DFT results

Calculations on the O recoil in O$_2$Si (α-quartz phase, one run, 17.2 eV primary knock-on atom with 2 bonds to Si, 180 atoms, T = 0 K, initial velocity along [1 -0.75 -0.25 0.2] at 66° to one of its bond vectors, aimed 1.4 Å off the O atom 3.0 Å ahead) with r²SCAN molecular dynamics (remark: may be off, as a trajectory didn't conserve energy well) yield a time of the highest potential energy of 38.5 fs, a distance of the struck atom from its site (at the highest potential energy) of 3.17 Å, a closest O-O approach in the cell of 1.28 Å, a closest O-Si approach in the cell of 1.48 Å and a closest Si-Si approach in the cell of 2.29 Å.
Calculations on an O atom (bonded to 4 In; 3.28 Å from the defect) at an O vacancy (charge 0; the missing O was bonded to 3 In; nearest metals In at 1.8 Å, In at 2.0 Å, In at 2.0 Å, Ga at 3.2 Å and In at 3.6 Å) in amorphous In-Ga oxide (In:Ga = 1:1) with r2SCAN meta-GGA (remark: not checked against measurements; a learned potential made the glass; with the core hole its sign may differ) yield an initial-state O 1s binding-energy shift (relative to its element's mean in the defect-free film) of 0.13 eV and an initial-state O 1s binding-energy shift (relative to the same atom without the defect) of 0.07 eV.
With r²SCAN+rVV10, we obtain for substitutional Sc on the Al site with a paired N vacancy at the 180° domain boundary on the (11$\bar{2}$0) plane in wurtzite AlN (armchair inversion domain boundary, charge state +1, defect pair at (0.333, 0.667, 0) and (0.333, 0.667, -0.5) in the nonpolar parent cell, wall area 107 Å² per pair, wall kept planar during motion) (remark: not checked against measurements) a barrier for the same area of wall without the defect of 2.042 eV.
Calculations on the reaction Ir(MeCp)(chd)* + O* → Ir(cyclo[CH2CHCHCHCHCH])(MeCp)* + OH* on Ir(211) (chd: 1,3-cyclohexadiene) with harmonic transition-state theory on r²SCAN+rVV10//rev-vdW-DF2 (remark: the same calculation in rev-vdW-DF2 missed its lab check on barriers; a pose with a barely broken bond is lower; a much lower path may exist) yield a log10 of the backward rate constant in s⁻¹ (300 °C, per site at unit coverages) of -12.4.
With r2SCAN meta-GGA, we obtain for Sn on Ti's site in tetragonal PbTiO3 (P4mm) (remark: this charge state isn't settled) a distance from the Sn atom to its nearest neighbour, O (charge +2) of 2.01 Å and a displacement of the Sn atom from the lattice site (charge +2) of 0.19 Å.
Calculations on a surface Mo atom (bonded to 2 O and 10 Mo, and to Cl of the adsorbate; 1.1 Å below the adsorbate-free surface's top heavy atom; one of 2 alike) beside the adsorbed product of the step TiCl4 → TiCl3* + Cl* on O-covered Mo(110) (0.50 ML, threefold sites, 2×1) (surface coverage 0.89 nm⁻²) with r²SCAN ΔSCF on r²SCAN+rVV10 geometries (remark: its lab check passed, but had no case like this; the product may have lower forms) yield a core-level Mo 3d5/2 binding energy (from the Fermi level, calibrated to one measured line) of 228.33 eV, a core-level Mo 3d5/2 binding-energy shift (relative to the substrate's own line) of 0.44 eV, an initial-state part of the Mo 3d5/2 shift (relative to the substrate's own line) of 0.53 eV and a final-state (screening) part of the Mo 3d5/2 shift (relative to the substrate's own line) of -0.09 eV.
Calculations on a Ga atom (bonded to 4 O; 2.49 Å from the defect) at interstitial H (charge -1; as H on metal; nearest metals Zn at 1.6 Å, Zn at 2.0 Å, Ga at 2.5 Å, In at 3.2 Å and In at 3.2 Å) in amorphous phase of In-Ga-Zn-O with 4:2:3 cation stoichiometry with LAK on r²SCAN geometries (remark: such values missed their lab check; a learned potential made the glass; usually not the lowest form at this charge) yield a quadrupole coupling C_Q of ⁷¹Ga of -17.8 MHz.
With HSE06 ΔSCF on r²SCAN+rVV10 geometries, we obtain for a surface O atom (bonded to 3 Hf, and to Hf of the adsorbate; 1.3 Å below the adsorbate-free surface's top heavy atom) beside the adsorbed product of the step O-Hf(NMe2)3* → O-Hf(NMe2)(NMeCH2)* + HNMe2 (earlier: Hf(NMe2)4 binds at O-H and loses NMe2 as HNMe2) on hydroxylated ($\bar{1}$11) surface of monoclinic HfO$_2$ with 2.3 terminal and 2.3 bridging OH groups per nm² (surface coverage 0.76 nm⁻²) (remark: its lab check passed, but had no case like this; the product may have lower forms) a core-level O 1s binding energy (from the vacuum level of the adsorbate-free surface, calibrated to one measured line) of 535.53 eV and a core-level O 1s binding-energy shift (relative to the substrate's own line) of 0.34 eV.
With optB86b-vdW, we obtain for a 3-layer stack of WSi2N4 in AbBcBbA CaAbAaC AcCbCcA stacking (site letters run upward through the stack, cations lowercase and anions uppercase) (remark: not checked against measurements) a spacing between the facing atomic planes of layers 1 and 2 (from the bottom) of 2.990 Å and a spacing between the facing atomic planes of layers 2 and 3 (from the bottom) of 2.886 Å.
Calculations on the Si-O bond-breaking step in wet etching of SiO$_2$ (modeled by the Si(OH)$_3$-OSiH$_3$ cluster) by liquid water (model with 3 extra explicit waters, reacting associatively in pure water) with B3LYP-D4/C-PCM (remark: this method missed its lab check) yield a Gibbs energy rise at 25 °C (between the two points that set ωB97M-V's barrier) of 89.9 kJ/mol.
Calculations on the reaction Si-N + H2 → Si-H + H-N of one molecule with one Si-N bond in Si$_2$N$_2$O glass (for one typical Si–N bond of length 1.73 Å, Si bound to 1 O and 3 N, departing N bound to 3 Si, Si–N–Si angles of 86° and 119° to this bond) with r²SCAN on r²SCAN+rVV10 geometries (remark: barely checked against measurements; a learned potential made the glass; other bonds change too; probably about 0.2 eV too low, to judge by coupled cluster on molecules; the highest of 3 saddles; the attacked bond doesn't fully break) yield a transition-state energy (relative to the free gas and the empty glass) of 2.91 eV and an activation barrier (from the molecule's lowest state beside the bond) of 1.89 eV.
Calculations on the Li-Ag-Al compound LiAg$_2$Al (Fm$\bar{3}$m) (after r2SCAN structural relaxation) with LAK + Boltzmann transport with a constant mean free path (remark: the same calculation in r2SCAN missed its lab check) yield an ordinary weak-field Hall coefficient at 295 K (negative if electron-like) of 0.618 ×10⁻¹⁰ m³/C.
With HSE06-D3//r²SCAN+rVV10, we obtain for HBr adsorbed on AlN(0001) with NH$_2$ on 3/4 of the top Al atoms and NH$_3$ on the remaining 1/4 (coverage 1.00 per nm², reacted: split into Br (unbound) and H (on N), 1 Br-H bond opened) (remark: not checked against measurements; the slab has an unscreened polarization field; other products may be lower) a reactive adsorption energy from the gas (negative if exothermic) of -1.46 eV.
With detailed balance with unit sticking on optB88-vdW//rev-vdW-DF2, we obtain for SiI3N(C(CH3)(NCH3))(CH3) adsorbed on Si-terminated IrSi(011) (axes b < a < c) (remark: the same calculation in rev-vdW-DF2 missed its lab check on binding energies; a lower, chelated state may have been missed) a log10 of the desorption rate constant in s⁻¹ (200 °C) of 3.9, a log10 of the desorption rate constant in s⁻¹ (300 °C) of 6.8 and a log10 of the desorption rate constant in s⁻¹ (400 °C) of 8.8.
Calculations on a C atom (in C2H5S, which has no bond to the surface; bonded to 3 H and C) of the adsorbed product of the step OH* + EtSH → SEt* + H2O on hydroxyl-covered MgO(111) bearing 13.1 bridge-bonded OH per nm² (surface coverage 1.09 nm⁻²) with r²SCAN ΔSCF on r²SCAN+rVV10 geometries (remark: not checked against measurements; the product may have lower forms) yield a core-level C 1s binding-energy shift (relative to C bonded to 3 H and C in gaseous EtSH) of -2.68 eV, an initial-state part of the C 1s shift (relative to C bonded to 3 H and C in gaseous EtSH) of -1.60 eV and a final-state (screening) part of the C 1s shift (relative to C bonded to 3 H and C in gaseous EtSH) of -1.08 eV.
With B2GP-PLYP-D3(BJ)//ωB97X-D3(BJ), we obtain for dissociative ionization of gaseous Ru(O)H$_2$ into Ru(O)H + H⁺ + 2 e⁻ by electron impact (remark: not checked against measurements) a thermochemical threshold energy at 0 K of 16.30 eV.
With CCSD(T)//ωB97X-D3(BJ), we obtain for dissociative electron capture by gaseous SnHI to give SnH⁻ and atomic iodine (remark: not checked against measurements) a thermochemical threshold energy at 0 K of 1.45 eV.
Calculations on the gas-phase reaction Co(CO)2(NO)(NCMe) → Co(CO)(NO)(NCMe) + CO (NCMe: acetonitrile) with r²SCAN-D4//PBE0-D3(BJ) (remark: this method missed its lab check; the functionals disagree widely; the program warned about an electronic state) yield a bond dissociation enthalpy at 298 K of 165.3 kJ/mol.
Calculations on the reaction Si2H6(g) + H* → SiH3* + SiH4(g) (exchange with a surface group; the molecule's Si atom gives one of its own H atoms to the leaving group, and takes the surface's) at a surface Si atom on Si(110) surface with H termination (periodic surface cell, 1.25 nm²) with transition-state theory on ωB97M-V//r²SCAN+rVV10 (remark: not checked against measurements) yield a log10 of the rate of crossing the barrier in s⁻¹ (from the gas at 1 Torr, per free site, 400 °C) of -9.0, a log10 of the rate of crossing the barrier in s⁻¹ (from the gas at 1 Torr, per free site, 600 °C) of -6.2, a log10 of the rate of crossing the barrier in s⁻¹ (from the gas at 1 Torr, per free site, 800 °C) of -4.4, a log10 of the rate of crossing the barrier in s⁻¹ (from the gas at 1 Torr, per free site, 1000 °C) of -3.1, a log10 of the rate constant of crossing the barrier in s⁻¹ (from the adsorbed state, 400 °C) of -1.2 and a log10 of the rate constant of crossing the barrier in s⁻¹ (from the adsorbed state, 600 °C) of 1.9.
Calculations on dissociative ionization of gaseous SiI$_4$ into SiI$_3$ + I⁺ + 2 e⁻ by electron impact with B2GP-PLYP-D3(BJ)//ωB97X-D3(BJ) (remark: not checked against measurements) yield a thermochemical threshold energy at 0 K of 13.06 eV.
With optB86b-vdW on r²SCAN geometries, we obtain for Ru on N's site in MoN (Pnma) (remark: not checked against measurements; the perfect host can distort, which makes this less sure) a solution energy (against bulk Ru and N2) of 6.95 eV.
Calculations on a short-circuited Rh(001)/Hf$_{0.5}$Zr$_{0.5}$O$_2$(001)/Rh(001) capacitor with the film in the ferroelectric Pca2_1 phase (8 cation layers thick, ordered alloy, fcc Rh strained to match the film, abrupt interfaces, single domain, polarization relative to cubic fluorite) with TASK on r²SCAN+rVV10 geometries (remark: the same calculation in HSE06 missed its lab check; the electrode is strained by up to 6.2%; an electrode reconstructed) yield an electron barrier (interface that the polarization points away from) of 2.65 eV, an electron barrier (interface that the polarization points toward) of 3.09 eV, a hole barrier (interface that the polarization points away from) of 2.69 eV and a hole barrier (interface that the polarization points toward) of 2.25 eV.
With ωB97M-V/C-PCM//B3LYP-D4, we obtain for the ethylenediamine-assisted hydrolysis of the Si–Si bond in the silicon cluster model Si(SiH$_3$)F$_2$-SiH$_3$ in aqueous solution (3 extra explicit H2O, [etchant] = 1 M, associative pathway) (remark: this method missed its lab check; the change with temperature is unreliable) a log10 of the Eyring rate per bond in s⁻¹ (80 °C, 1 mol/L of etchant) of 6.4.
With r²SCAN+rVV10, we obtain for the reaction HF(g) → F(surface) + 1/2 H2(g) on F/GaN(10$\bar{1}$0) with 18.3 F atoms nm⁻² adsorbed on the originally clean surface (0.99 nm^2 surface supercell) (remark: not checked against measurements; a rebuilt layer, which a real surface needn't reach) a mean reaction energy (from zero up to this coverage) of -0.51 eV.
With r²SCAN + SOC + Boltzmann transport with a constant relaxation time, we obtain for BGe$_3$Ta$_5$ (P6$_3$/mcm) (after r2SCAN structural relaxation) (remark: the same calculation in r2SCAN missed its lab check on Hall coefficients for a constant mean free path; a component's sign depends on the scattering that is assumed) an ordinary weak-field Hall coefficient at 295 K (negative if electron-like) (field along a) of -5.43 ×10⁻¹⁰ m³/C, an ordinary weak-field Hall coefficient at 295 K (negative if electron-like) (field along c) of -1.30 ×10⁻¹⁰ m³/C and an ordinary weak-field Hall coefficient at 295 K (negative if electron-like) (averaged over directions) of -4.06 ×10⁻¹⁰ m³/C.
With r2SCAN meta-GGA, we obtain for In on Ta's site in amorphous TaN (mean over sites) (remark: not checked against measurements; a learned potential made the glass) a substitution energy (against bulk In and bulk Ta) of 3.28 eV.
Calculations on D022-Ga$_3$Ti (I4/mmm) with r²SCAN + SOC (remark: not checked against measurements) yield a product ρλ of resistivity and mean free path (constant mean free path, along a) of 13.9 ×10⁻¹⁶ Ω m², a product ρλ of resistivity and mean free path (constant mean free path, along c) of 15.1 ×10⁻¹⁶ Ω m² and a product ρλ of resistivity and mean free path (constant mean free path, averaged over directions) of 14.3 ×10⁻¹⁶ Ω m².
With DFT (PBEsol), we obtain for gadolinium-doped GaN, hexagonal BN-like polymorph with planarity enforced, 16.7% cation-site doping (film constrained in plane to the (0001) net of the wurtzite phase, equibiaxial strain +3%, alloy modeled by one Ga$_{40}$Gd$_8$N$_{48}$ SQS) (remark: not checked against measurements) an energy relative to the wurtzite film of 312.7 meV per formula unit.
Calculations on the gas-phase reaction SiMe3(OiPr) → SiMe3 + OiPr with a collision-limit estimate on ωB97M-V//PBE0-D3(BJ) (remark: not checked against measurements) yield a log10 of an upper bound on the high-pressure rate constant in s⁻¹ (200 °C) of -35.8, a log10 of an upper bound on the high-pressure rate constant in s⁻¹ (300 °C) of -26.1 and a log10 of an upper bound on the high-pressure rate constant in s⁻¹ (400 °C) of -19.3.
Calculations on the fragmentation of gaseous HfF$_3$(OH) into HfF$_3$ and OH⁻ upon electron capture with B2GP-PLYP-D3(BJ)//ωB97X-D3(BJ) (remark: not checked against measurements) yield a thermochemical threshold energy at 0 K of 4.06 eV.
Calculations on gaseous NC4H8 (name: the neutral radical of the pyrrolidino ligand) with PBE0-D3(BJ)//ωB97X-D3(BJ) (remark: not checked against measurements) yield a vertical ionization energy of 8.99 eV, an adiabatic ionization energy (the cation is rearranged) of 5.30 eV, a vertical electron affinity of -0.04 eV and an anion vertical detachment energy of 0.66 eV.
Calculations on aqueous [Zn(C5H5N)(H2O)5]²⁺ (octahedral, singlet, ligand bound by 1 ring N; ligand, in any protonation state: pyridine) with ωB97M-V/SMD//B3LYP-D4 with no outer waters yield a Wiberg bond order from Zn to the ligand's ring N of 0.17, a lowest Wiberg bond order from Zn to water of 0.10 and a highest Wiberg bond order from Zn to water of 0.11.